- AgCu3Al6 in P3m1: GGA-PBEsol average DOS within approximately ±0.2 eV of the Fermi level 0.263 states/eV per atom
- Ga2In5P6As in R3m: SevenNet-l3i5 (machine-learned potential) softest optical mode frequency at q = 0 (negative if unstable) 34.07 1/cm
- Ta2HfBaO8 in P-3m1: r²SCAN V/N 18.0 Å3/atom
- GaK3F6 in I4/m, using the K3AlF6 cell parameters: TASK calculated lowest direct band-gap energy E_dir 10.09 eV